cyclo[CH(SiI3)CHCHCHCH] adsorbed on a Mo/Si-terminated tetragonal MoSi2(110) slab by rev-vdW-DF2 (remark: this method missed its lab check; some starts fell apart, so it may be short-lived) => adsorption energy E_ads (negative = bound) -3.01 eV, ΔEf [HI(g)/SiH4(g)/CH4(g)/H2(g) reference] 0.80 eV
amorphous indium gallium oxide with an atomic In:Ga ratio of 1:2, O atom (bonded to 3 In and 1 Ga; 3.62 Å from the defect) at an O vacancy (charge +2; the missing O was bonded to 2 Ga; nearest metals Ga at 1.9 Å, Ga at 2.7 Å, Ga at 2.8 Å, In at 2.8 Å and Ga at 3.1 Å) by HSE06 on r2SCAN geometries (remark: such values missed their lab check; a learned potential made the glass; the sign means little, as η is near 1) => C_Q(¹⁷O) -2.29 MHz
subsurface F interstitial in Ir(100), 1.7 F/nm², most stable site at a depth of 2.15–4.3 Å by rev-vdW-DF2 (remark: the real surface reconstructs, unlike this one) => F z-coordinate relative to the top atoms of the clean slab (positive towards vacuum) -2.66 Å, r(F–nearest Ir) 2.03 Å, partial charge on F from Bader analysis -0.62 e
formation of SiF(CH3)2(CH2CH3) and SiH3(OH) from Si(CH3)2(OSiH3)(CH2CH3) and HF in aqueous solution, in pure water, 1 M undissociated molecules, continuum solvation only by ωB97M-V/C-PCM//B3LYP-D4 (remark: checked against only a few measurements) => Gibbs free energy of reaction at 25 °C -32.2 kJ mol⁻¹
aqueous equilibrium [Pd(SO4)(H2O)3] + SO4²⁻ ⇌ [Pd(SO4)2(H2O)2]²⁻ + H2O, ligand, in any protonation state: sulfate by LC-ωPBE-D3(BJ)/SMD//B3LYP-D4 with no outer waters (remark: the same calculation in ωB97M-V/SMD missed its lab check; the method's mean absolute error on like measurements is 10.4 log units) => decadic logarithm of the complexation constant at 25 °C 9.5
interstitial O at the interfaces of SiO2 with both polar surfaces of 4H-SiC, 0.4 Å into the amorphous SiO2 from interface 2, the C face, (000-1), of 4H-SiC against SiO2, bonded to 1 C + 1 Si at charge +1, bonded to 3 Si at charge -2 by hybrid DFT (HSE06) (remark: one site in one model; a metastable level; this method missed its lab check) => -1/-2 CTL referenced to the 4H-SiC VBM 2.73 eV, thermodynamic charge-transition level ε(-1/-2) below the conduction-band minimum of 4H-SiC 0.40 eV, E(-1/-2) − EV, with EV of amorphous SiO2 5.06 eV, trap level (-1/-2) below EC of a-SiO2 2.41 eV
Rh(acac)(CO)2 adsorbed on Rh(211) precovered with 5.6 CH3 per nm², 1.78 nm² cell, acac: acetylacetonate by RPBE//rev-vdW-DF2 (remark: the same calculation in rev-vdW-DF2 missed its lab check on clean surfaces; an adsorbed state may be short-lived) => adsorption energy difference from the bare surface (positive if weaker) 2.89 eV
zinc-blende CdTe (#216), O_i center, chemical potentials referenced to the elemental phases by r2SCAN+rVV10 with HSE06 band edges (remark: a lower state may be missing; not checked against measurements) => midgap formation energy -0.09 eV, preferred defect charge q with the electron chemical potential at mid-gap 0.00 e
a-InGaZnO4, O atom (bonded to 1 In, 2 Ga and 1 Zn; 3.23 Å from the defect) at an O vacancy with one H 2.3 Å away (charge +1; as H on metal; the missing O was bonded to 1 In, 1 Ga and 2 Zn; the metals nearest to the vacant site are Ga at 2.0 Å, Zn at 2.2 Å, Zn at 2.4 Å, In at 3.0 Å and Ga at 3.1 Å) by HSE06 on r2SCAN geometries (remark: such values missed their lab check; a learned potential made the glass) => C_Q(¹⁷O) -2.74 MHz
amorphous indium gallium oxide with an atomic In:Ga ratio of 1:5, Ga atom (neighbours O at 1.78, 1.84, 1.88 and 1.95 Å; nearest metal Ga at 2.76 Å; 2.45 Å from the defect) at an O vacancy (charge +2; the missing O was bonded to 1 In and 2 Ga; nearest metals Ga at 2.1 Å, Ga at 2.4 Å, In at 2.5 Å, Ga at 3.6 Å and Ga at 3.6 Å) by DFT (r2SCAN) (remark: not checked against measurements; a learned potential made the glass; includes a lasting rearrangement of the glass; without the cell's charged background, about 0.2 eV higher per unit of positive charge; with the core hole its sign may differ) => initial-state gallium 1s core-electron binding energy minus its mean value in the film without defects 0.60 eV, initial-state contribution to the Ga 1s binding energy shift, referenced to the same atom with no defect present 0.94 eV
amorphous Ga-Zn oxide (Ga:Zn = 1:1), O atom (bonded to 2 Ga and 1 Zn; 3.20 Å from the defect) at interstitial H (charge -1; as a hydroxyl; nearest metals Zn at 2.5 Å, Ga at 2.5 Å, Zn at 2.5 Å, Ga at 2.6 Å and Ga at 3.0 Å) by DFT (r2SCAN) (remark: such values missed their lab check; a learned potential made the glass; metals trap two of the electrons; includes a lasting rearrangement of the glass) => C_Q(¹⁷O) 5.68 MHz, quadrupole asymmetry parameter η 0.24
free-standing (001) slab of polar orthorhombic (Pca21) Hf0.5Zr0.5O2 with 6 cation layers, polarization parallel to c, Hf and Zr on alternate planes, 1×2 cell, 2 × (OH⁻ added at the polarization's positive face, H⁺ added at its negative face), 1 Mg substituting Hf and 1 O vacancy per 53 Å² cell, dopants in the outermost cation layer at the polarization's negative face by r2SCAN+rVV10 (remark: not checked against measurements; includes a lasting rearrangement of the host) => mean effective coordination number (ECoN) of Mg 4.8, ⟨d_bond⟩ of Mg 2.045 Å, average Bader charge on the magnesium atoms 1.70 e, shortest Mg–V_O distance 2.47 Å, mean change in the vectors of bonds distant from the dopant sites 0.01 Å
Cl-covered monoclinic HfO2(-111), 9.2 Cl atoms/nm², ligand transfer Cl* + Zn(CH3)2 → CH3* + ZnCl(CH3), which hands CH3 to a top Hf atom (originally bonded to 4 O and 3 Cl), surface unit cell of 1.31 nm² by r2SCAN+rVV10 (remark: includes the strain of a crowded layer) => zero-point energy contribution to the activation energy from the adsorbed state 0.01 eV, ΔZPE‡ (separated reactants → TS) 0.05 eV, zero-point energy change upon adsorption prior to reaction 0.04 eV
aqueous complexation reaction [Hf(OH)2(H2O)6]2+ + C6H6O = [Hf(C6H5O)(OH)(H2O)6]2+ + H2O, ligand, in any protonation state: phenolate by ωB97M-V/SMD//B3LYP-D4 with 12 explicit outer waters (remark: not checked against measurements, and ωB97M-V/SMD's mean absolute error on binding constants is 2.5 log units) => logarithm of the equilibrium constant (log_10 K) at 25 °C 3.4, ΔG°_rxn(25 °C) -19.2 kJ mol⁻¹
the gas-phase ion-pair formation e⁻ + BCl2(dmae) → BCl(dmae)⁺ + Cl⁻ + e⁻, dmae: 2-dimethylaminoethoxo by CCSD(T)//ωB97X-D3(BJ) (remark: not checked against measurements) => thermochemical reaction threshold ΔE(0 K) 5.91 eV
4H-SiC (#186), Sc replacing Si neighboring vanadium replacing Si, 4H polytype, charge -1, spin 1/2, on the quasi-cubic site of Si and the quasi-cubic site of Si, about C1 symmetry, nucleus: Si with 4 C at 1.87 to 1.90 Å, 3.05 Å from the atom with the most spin, mean of 2 alike by hybrid DFT (HSE06) (remark: the isotropic part lacks core polarization) => Si-29 contact hyperfine constant -28.9 MHz, silicon-29 dipolar hyperfine coupling constant (A∥ − A_iso)/2 -1.56 MHz